DFT results

crystal; case; theory; remark; result
isolated neutral Be–Ti atom pair; μ < 0 if Ti is δ−, lowest-energy electronic solution found; scalar-relativistic r²SCAN; -; μ at 2.2 Å separation 1.57 D
gaseous SiMe3(NHEt); -; PBE0-D3(BJ); -; "electric dipole moment 0.50 D; HOMO level -6.35 eV; calculated ΔE_HOMO-LUMO 6.10 eV; zero-point vibrational energy 507.8 kJ/mol; standard entropy S° at 298 K 438 J/(mol K); harmonic wavenumber of the strongest infrared band 853 cm-1"
gaseous AlF(NH2)2; name: diamidofluoroaluminium; ωB97M-V without VV10//ωB97X-D3(BJ); -; μ 2.32 D
gaseous Al(CH3)2(OOH); -; ωB97X-D3(BJ); -; dipole moment μ 1.83 D
gaseous Mo(NHSi(NH2)3)(OH)F4; -; ωB97X-V; a species has a lower, rearranged form; dipole moment μ 8.15 D
isolated neutral H–Cs atom pair; μ < 0 if Cs is δ−, lowest-energy electronic solution found; scalar-relativistic r²SCAN; -; "μ at 0.25 Å separation 1.96 D; μ at 0.3 Å separation -0.25 D; μ at 0.35 Å separation -0.03 D; μ at 0.4 Å separation 0.27 D; μ at 0.45 Å separation 0.64 D; μ at 0.5 Å separation 1.52 D"
gaseous IrOI2; name: diiodooxoiridium; ωB97M-V without VV10//ωB97X-D3(BJ); -; μ 1.06 D
gaseous GeH2(iPr); name: dihydrido(isopropyl)germanium; ωB97M-V without VV10//ωB97X-D3(BJ); -; μ 0.99 D
gaseous IrO2H; name: hydridodioxoiridium; ωB97M-V without VV10//ωB97X-D3(BJ); -; μ 0.66 D
an isolated pair of neutral Be and Se atoms; lowest electronic state found, positive if the Se end is positive; scalar-relativistic r²SCAN; -; "μ at 1.4 Å separation -3.86 D; μ at 1.5 Å separation -4.16 D; μ at 1.6 Å separation -4.41 D"
gaseous YCp2(vinyl); -; PBE0-D3(BJ); -; "electric dipole moment 0.76 D; HOMO level -6.37 eV; calculated ΔE_HOMO-LUMO 5.19 eV; zero-point vibrational energy 544.3 kJ/mol; standard entropy S° at 298 K 487 J/(mol K); harmonic wavenumber of the strongest infrared band 792 cm-1"
gaseous CH3N(CH3)SiH2CH2SiH2CH3; -; ωB97X-D3(BJ); -; dipole moment μ 0.71 D
gaseous RhH2(SiH3)(CO)3; -; ωB97X-D3(BJ); -; dipole moment μ 2.21 D
gaseous IrHF; name: fluorohydridoiridium; ωB97M-V without VV10//ωB97X-D3(BJ); a ground state's spin is unsure; μ 3.18 D
isolated neutral Co–Os atom pair; μ < 0 if Os is δ−, lowest-energy electronic solution found; scalar-relativistic r²SCAN; -; "μ at 0.8 Å separation 0.41 D; μ at 0.9 Å separation 0.41 D; μ at 1 Å separation 0.50 D; μ at 1.1 Å separation -0.46 D; μ at 1.2 Å separation -0.37 D; μ at 1.3 Å separation -0.24 D"
gaseous GeCl3(NEtMe); -; PBE0-D3(BJ); -; "electric dipole moment 2.92 D; HOMO level -7.19 eV; calculated ΔE_HOMO-LUMO 5.68 eV; zero-point vibrational energy 302.9 kJ/mol; standard entropy S° at 298 K 457 J/(mol K); harmonic wavenumber of the strongest infrared band 427 cm-1"